With r²SCAN, we obtain for orthorhombic KMoO3 (Cmcm, no. 63) a mean atomic volume of 12.4 Å3/atom.

With r²SCAN, we obtain for Ag6Re2O8TeSe (P21) a mean atomic volume of 20.1 Å3/atom.

With r²SCAN, we obtain for monoclinic Sr5Cu12HgSi6Se24 (C2, no. 5) a mean atomic volume of 23.8 Å3/atom.

With r²SCAN, we obtain for monoclinic Ca3LaH9 (Cm, no. 8) a mean atomic volume of 12.8 Å3/atom.